First-principles data

Crystal & Symmetry & Case & Theory & Remark & E_f [eV] \\
\hline
PdCuTe4 & P2/m & neutral H interstitial, 24-atom cell, from the pure elements & DFT-HSE06 & doubtful: it includes the strain energy of another functional's geometry & 0.79 \\